First-principles data

Q: What does r²SCAN give for Sb replacing C in C1 N4 Si2 (space group Aea2)?
A: The shortest Sb–N separation, defect charge +1 is 1.87 angstrom, the Sb displacement from the ideal lattice site, charge state +1 is 0.98 angstrom, the shortest Sb–N separation, defect charge 0 is 1.88 angstrom, the Sb displacement from the ideal lattice site, charge state 0 is 0.94 angstrom, the shortest Sb–N separation, defect charge -1 is 1.92 angstrom and the Sb displacement from the ideal lattice site, charge state -1 is 0.96 angstrom.